First-principles data

ZrRu (B2) at Ru richness 0.26 by VASP (PBEsol) → average surface energy 1.97 J/m2, dominant facet fraction 74.6 %, avg. surface stress 2.42 N/m
Y₂PdCu intermetallic in Fm3̄m by PBE → density ρ 6.72 g/cc, E_hull (compound itself excluded from the hull) 30 meV per atom, E_coh per atom 4.46 eV per atom, electronic DOS g(EF) 0.76 per eV per atom
YGaGeO5 in C2/c by r2SCAN → ΔEf -2.56 eV per atom
rhombohedral SbI3 in R-3 by HSE06 → theoretical minimum vertical gap between the valence and conduction bands 2.64 eV; vs experiment: band gap 2.2 eV